| compound | system | functional | remark | thermodynamic charge transition level ε(+4/+2) referenced to the In0.5Ga0.5As valence band maximum [eV] |
|---|---|---|---|---|
| As vacancy with added H near the Al2O3/As-terminated In0.5Ga0.5As(001) interface | at a depth of 1.1 Å in In0.5Ga0.5As, measured from interface 1 between its upper As-terminated (001) face and Al2O3 | HISS | one site in one model; one charge is only metastable; the passivant doesn't stay bonded at the defect; its depth differs with its charge; the same calculation in HSE06 missed its lab check | -0.56 |